r²SCAN gives MgRuIn (Cmcm, no. 63) a mean atomic volume of 17.5 Å3/atom.

r²SCAN+rVV10 gives La6TeSe3S2 (C2/m) an occupation n_5d per La atom of 2.1, an occupation n_4f per La atom of 0.2, a normalized first moment of the occupied La 4f projected density of states about E_F of -2.25 eV, an occupation n_5s per Te atom of 1.5, a normalized first moment of the occupied Te 5s projected density of states about E_F of -12.23 eV and an occupation n_5p per Te atom of 4.3.